Calculated properties

Task: estimate the SevenNet-l3i5+D3(BJ) (machine-learned potential) result for B2NP (space group P-6m2) (remark: doubtful: it relaxed to a cell whose proportions differ from the given one's by over 8%).
Answer: ΔE_f 0.15 eV per atom